First-principles data

Ca2Pd3ZnSn4 [P-4m2] was studied in r2SCAN, where its Sn 5p orbital occupancy per atom equals 3.2 and its occupied Sn 5p band center relative to the Fermi level equals -2.84 eV. TiNi12 [I4/mmm] was studied in r2SCAN, where its Ti 3d orbital occupancy per atom equals 2.8, its occupied Ti 3d band center relative to the Fermi level equals -2.38 eV, its Ni 3d orbital occupancy per atom equals 8.8 and its occupied Ni 3d band center relative to the Fermi level equals -2.23 eV. C6H13Cl2NO5 [P21] was studied in r2SCAN+rVV10, where its C 2p orbital occupancy per atom equals 2.6, its occupied C 2p band center relative to the valence band maximum equals -5.09 eV, its H 1s orbital occupancy per atom equals 0.6, its occupied H 1s band center relative to the valence band maximum equals -5.73 eV, its O 2p orbital occupancy per atom equals 4.8 and its occupied O 2p band center relative to the valence band maximum equals -3.00 eV. Within r2SCAN+rVV10, K6H2I3Br [C2/m] is found to have a K 3p orbital occupancy per atom of 6.0, an occupied K 3p band center relative to the valence band maximum of -13.01 eV, a H 1s orbital occupancy per atom of 1.6, an occupied H 1s band center relative to the valence band maximum of -0.13 eV, an I 5p orbital occupancy per atom of 5.7 and an occupied I 5p band center relative to the valence band maximum of -1.27 eV. Within r2SCAN, Y2ZnGe [P21/m] is found to have a Ge 4p orbital occupancy per atom of 3.5 and an occupied Ge 4p band center relative to the Fermi level of -2.22 eV. Hf2ZrCo4Si4 [Immm] was studied in r2SCAN, where its Hf 5d orbital occupancy per atom equals 3.2, its occupied Hf 5d band center relative to the Fermi level equals -3.09 eV, its Zr 4d orbital occupancy per atom equals 3.3, its occupied Zr 4d band center relative to the Fermi level equals -2.51 eV, its Co 3d orbital occupancy per atom equals 7.9 and its occupied Co 3d band center relative to the Fermi level equals -2.00 eV. Within r2SCAN, Zr2SnC MAX phase [P63/mmc] is found to have a Zr 4d orbital occupancy per atom of 3.0, an occupied Zr 4d band center relative to the Fermi level of -2.83 eV, a Sn 5s orbital occupancy per atom of 1.4, an occupied Sn 5s band center relative to the Fermi level of -7.66 eV, a Sn 5p orbital occupancy per atom of 2.8 and an occupied Sn 5p band center relative to the Fermi level of -2.99 eV. C12H6MnN2O4 [C2/c] was studied in r2SCAN+rVV10, where its N 2p orbital occupancy per atom equals 3.5, its occupied N 2p band center relative to the valence band maximum equals -5.31 eV, its H 1s orbital occupancy per atom equals 0.6 and its occupied H 1s band center relative to the valence band maximum equals -7.02 eV. Cu2Zn6Al [C2/m] was studied in r2SCAN, where its Cu 3d orbital occupancy per atom equals 9.8, its occupied Cu 3d band center relative to the Fermi level equals -3.84 eV, its Zn 3d orbital occupancy per atom equals 10, its occupied Zn 3d band center relative to the Fermi level equals -7.95 eV, its Al 3p orbital occupancy per atom equals 2.8 and its occupied Al 3p band center relative to the Fermi level equals -4.08 eV. Within r2SCAN+rVV10, C5H6N2S [C2/c] is found to have a S 3p orbital occupancy per atom of 4.4 and an occupied S 3p band center relative to the valence band maximum of -1.35 eV. ScMgZr2C [P4/mmm] was studied in r2SCAN, where its Sc 3d orbital occupancy per atom equals 1.8, its occupied Sc 3d band center relative to the Fermi level equals -1.45 eV, its Zr 4d orbital occupancy per atom equals 3.1, its occupied Zr 4d band center relative to the Fermi level equals -1.61 eV, its C 2p orbital occupancy per atom equals 3.4 and its occupied C 2p band center relative to the Fermi level equals -2.91 eV. LiFeV(P2O7)2 [P1] was studied in r2SCAN+U, where its Fe 3d orbital occupancy per atom equals 5.6, its occupied Fe 3d band center relative to the valence band maximum equals -6.13 eV, its V 3d orbital occupancy per atom equals 2.9, its occupied V 3d band center relative to the valence band maximum equals -3.47 eV, its P 3p orbital occupancy per atom equals 1.1 and its occupied P 3p band center relative to the valence band maximum equals -5.94 eV.